Calculations on Sc3CoIn2 (space group P4/mmm) with BEEF-vdW yield a DOS within ~0.2 eV of EF of 0.491 states/eV per atom, a spin polarisation near the Fermi level of -4.81 %, a G_VRH of 39.90 GPa, a Hill Young's modulus EH of 101.4 GPa, a stiffness matrix element C11 of 123.5 GPa and a stiffness matrix element C12 of 31.34 GPa.
With DFT-PBEsol, we obtain for tetragonal SrLi2SiTe4 (space group I-42m, #121) (+2.4% biaxial strain in the (001) plane) an atomic volume of 30 A^3/atom.
With DFT-HSE06, we obtain for cubic CaLaAuZn (space group F-43m, #216) a stiffness matrix element C44 of 25.35 GPa, a ν (Hill average) of 0.302, a longitudinal sound velocity vl (polycrystalline) of 3.427 km s⁻¹, a polycrystalline transverse sound velocity of 1.825 km s⁻¹ and a Debye temperature from elastic constants of 205.7 K.
Calculations on cubic CaMnCr4Se8 (space group F-43m, #216) (+1% uniaxial strain along [111], other dimensions held) with PET-OMat-S (machine-learned potential) (remark: without LO-TO splitting) yield a maximum zone-center phonon frequency (no LO-TO splitting) of 267 cm-1.
Calculations on orthorhombic InAlAsSb (space group Pmm2, #25) (-2.4% biaxial strain in the (100) plane) with DFT-r2SCAN yield a first-shell As bond distance (max.) of 2.626 Å and a strain along the (100) plane normal of 1.677 %.
Calculations on alpha-rhombohedral boron (-0.75% uniaxial strain along [11-20]) with PET-OMAD-S (machine-learned potential) yield a total energy per atom referenced to zero strain of 0.553 meV/atom and a uniaxial tensile stress (negative in compression) of -3.311 GPa.
With DFT-r2SCAN, we obtain for tetragonal Au2InSn2Sb (space group P-4m2, #115) a ΔEf of -0.1 eV per atom.
Calculations on Re3FeB4 (space group Pm) with BEEF-vdW yield a DOS within ~0.4 eV of EF of 0.588 states/eV per atom, a spin polarisation near the Fermi level of -20.77 % and a max. atomic spin moment ms of 1.897 Bohr magnetons.